r²SCAN on HSE06 geometries gives an aluminum–selenium defect pair (Al$_\text{Si}$–Se$_\text{Si}$) in Si (charge 0, spin 1/2, about C3v symmetry, nucleus: Si with 4 Si at 2.36 Å, 4.5 Å from the atom with the most spin, mean of 3 alike) (remark: probably depends on the cell's size) a Voronoi spin population of the atom of 0.001 electrons.

r²SCAN on HSE06 geometries predicts that a tantalum–zirconium defect pair (Ta$_\text{Hf}$–Zr$_\text{Hf}$) in ferroelectric orthorhombic HfO$_{2}$ (charge 0, spin 1/2, about C1 symmetry, nucleus: Zr with 7 O at 2.04 to 2.28 Å, part of the defect, 3.77 Å from the atom with the most spin) (remark: the electron may be partly the host's own) has a Voronoi spin population of the atom of 0.032 electrons.

r²SCAN on HSE06 geometries predicts that rhodium in an interstitial position in 4H-SiC (4H polytype, charge +2, spin 1/2, about Cs symmetry, nucleus: Si with 4 C at 1.87 to 1.89 Å, 3.74 Å from the atom with the most spin) has a Voronoi spin population of the atom of 0.017 electrons.